According to r2SCAN meta-GGA, AuTlSe2 (I-4m2) (biaxial ε∥ = +0.5%, (001) plane) has a density of states within about 0.2 eV of the Fermi energy of 0.743 states/eV per atom, an avg. Fermi velocity vF of 3.922 10⁵ m/s, an energy relative to the unstrained structure of 0.138 meV/atom and a mean in-plane stress σ∥ (positive = tensile) of 0.120 GPa.

At the WC level, InH2F (P4/mmm) shows a density of states within about 0.2 eV of the Fermi energy of 0.068 states/eV per atom.

At the DFT (PBE) level, LaPbP (P-6m2) shows a density of states within about 0.2 eV of the Fermi energy of 0.542 states/eV per atom and an avg. Fermi velocity vF of 5.075 10⁵ m/s.

According to SCAN, β-tin silicon (uniaxial [110] strain of +4.5%) has a density of states within about 0.2 eV of the Fermi energy of 0.344 states/eV per atom, an avg. Fermi velocity vF of 13.20 10⁵ m/s, an energy relative to the unstrained structure of 18.19 meV/atom and a stress along the uniaxial loading direction (positive for tension) of 7.463 GPa.

At the LAK level, MoAg (Cmmm) shows a density of states within about 0.2 eV of the Fermi energy of 0.731 states/eV per atom.

At the r2SCAN+rVV10 level, RuSi2 (Fm-3m) (in the CoSi2 lattice) shows a density of states within about 0.2 eV of the Fermi energy of 0.541 states/eV per atom and an avg. Fermi velocity vF of 7.072 10⁵ m/s.

At the DFT (PBEsol) level, fluorite-type scandium dihydride (Fm-3m) shows a density of states within about 0.2 eV of the Fermi energy of 0.234 states/eV per atom and an avg. Fermi velocity vF of 5.663 10⁵ m/s.

At the WC level, Pt6GeSi2 (P31m) (+2.25% biaxial strain in the (0001) plane) (remark: doubtful: the cell's symmetry or starting geometry may have kept it from a lower structure) shows a density of states within about 0.2 eV of the Fermi energy of 0.183 states/eV per atom.

At the DFT-LDA level, CaFe2PAs (P3m1) (under 4 GPa) shows a density of states within about 0.2 eV of the Fermi energy of 0.794 states/eV per atom and a maximum site-projected spin moment of 0.004 Bohr magnetons.

At the r2SCAN meta-GGA level, Sn2C5Si (P3m1) shows a density of states within about 0.2 eV of the Fermi energy of 0.220 states/eV per atom.

According to DFT-LDA, TiNiGe2 (Pmn21) (biaxial ε∥ = -2.25%, (001) plane) has a density of states within about 0.2 eV of the Fermi energy of 0.384 states/eV per atom, an energy relative to the unstrained structure of 12.06 meV/atom and a mean in-plane stress σ∥ (positive = tensile) of -6.616 GPa.

At the DFT (PBEsol) level, a sheet of MoReSe4 (under an in-plane biaxial strain of -1%) shows a density of states within about 0.2 eV of the Fermi energy of 0.397 states/eV per atom, an energy relative to the unstrained structure of 2.355 meV/atom and an average in-plane stress σ2D (+ tensile, − compressive) of -1.257 N/m.

At the r2SCAN+rVV10 level, In4Te3 (R-3m) shows a density of states within about 0.2 eV of the Fermi energy of 0.454 states/eV per atom.

According to r2SCAN meta-GGA, GaAl2 (P-3m1) (+3% uniaxial strain along [0001], other dimensions held) has a density of states within about 0.2 eV of the Fermi energy of 0.360 states/eV per atom, an avg. Fermi velocity vF of 15.01 10⁵ m/s, an energy relative to the unstrained structure of 6.943 meV/atom and a stress along the uniaxial loading direction (positive for tension) of 4.095 GPa.

At the DFT-LDA level, Ti3W3Ir2 (Pmm2) (biaxial ε∥ = +2.4%, (001) plane) shows a density of states within about 0.2 eV of the Fermi energy of 0.671 states/eV per atom.

According to DFT (PBE), titanium monocarbide (TiC) (P63/mmc) (biaxial ε∥ = +1%, (10-10) plane) has a density of states within about 0.2 eV of the Fermi energy of 0.119 states/eV per atom.

At the DFT (PBE) level, GaGe2SbTe5 (P3m1) ((0001) in-plane biaxial strain of +1.5%, no out-of-plane cell relaxation) shows a density of states within about 0.2 eV of the Fermi energy of 0.281 states/eV per atom.

According to DFT (PBEsol), LiCuAl2 (P-3m1) (in the PdCuAl2 lattice) has a density of states within about 0.2 eV of the Fermi energy of 0.427 states/eV per atom and an avg. Fermi velocity vF of 9.148 10⁵ m/s.

According to DFT (PBEsol), NbZrO4 (P-4m2) (biaxial ε∥ = +2.4%, (001) plane) (remark: doubtful: the average over energy may be far from the value at the Fermi level itself, and can even change the other way) has a density of states within about 0.2 eV of the Fermi energy of 0.634 states/eV per atom.

At the DFT (PBEsol) level, Hf3Co3GeSi2 (P-62m) shows a density of states within about 0.2 eV of the Fermi energy of 0.686 states/eV per atom and a maximum site-projected spin moment of 0.000 Bohr magnetons.

According to DFT-LDA, PbGeCSe (P3m1) (on the lattice of PbSnCSe) (remark: doubtful) has a density of states within about 0.2 eV of the Fermi energy of 0.198 states/eV per atom.

At the DFT-LDA level, ReMoS2Te2 (P3m1) (biaxial ε∥ = +1%, (0001) plane) shows a density of states within about 0.2 eV of the Fermi energy of 0.434 states/eV per atom.

At the DFT (PBEsol) level, HfWN2 (P-6m2) (biaxial ε∥ = -1.2%, (0001) plane) shows a density of states within about 0.2 eV of the Fermi energy of 0.232 states/eV per atom and an avg. Fermi velocity vF of 2.865 10⁵ m/s.

According to SCAN, tantalum arsenide (TaAs) (P-6m2) has a density of states within about 0.2 eV of the Fermi energy of 0.139 states/eV per atom.

At the DFT (PBE) level, HfCoSi4 (Amm2) shows a density of states within about 0.2 eV of the Fermi energy of 0.514 states/eV per atom.

At the LAK level, rock-salt SmO (under 3 GPa) shows a density of states within about 0.2 eV of the Fermi energy of 0.949 states/eV per atom, an avg. Fermi velocity vF of 1.403 10⁵ m/s, a spin polarisation in the vicinity of the Fermi level of 86.20 % and a maximum site-projected spin moment of 5.426 Bohr magnetons.

According to WC, ScNbP2Cl2 (P-6m2) has a density of states within about 0.2 eV of the Fermi energy of 0.574 states/eV per atom.

According to DFT (PBEsol), BaPbP (P-6m2) (in the SrPbP lattice) has a density of states within about 0.2 eV of the Fermi energy of 0.395 states/eV per atom and an avg. Fermi velocity vF of 6.144 10⁵ m/s.

At the MS2 level, Nb3V2CN4 (Amm2) (+4.5% biaxial strain in the (010) plane) shows a density of states within about 0.2 eV of the Fermi energy of 0.421 states/eV per atom.

At the DFT (PBE) level, HfNb2CN2 (Imm2) (uniaxial [010] strain of -1.2%) shows a density of states within about 0.2 eV of the Fermi energy of 0.297 states/eV per atom.

At the rev-vdW-DF2 level, tetragonal LaC2 (I4/mmm) shows a density of states within about 0.2 eV of the Fermi energy of 0.328 states/eV per atom and an avg. Fermi velocity vF of 7.501 10⁵ m/s.

At the DFT (PBEsol) level, Sn (P63/mmc) shows a density of states within about 0.2 eV of the Fermi energy of 0.050 states/eV per atom, a Voigt–Reuss–Hill shear modulus of 22.41 GPa, a Hill-averaged Young's modulus of 57.13 GPa, an elastic constant C11 of 74.73 GPa, an elastic constant C12 of 29.65 GPa and an elastic constant C13 of 22.29 GPa. As measured, Sn (I41/amd) has a shear modulus of 20.8 GPa and a Young's modulus of 44.3 GPa (298 K, commercially pure).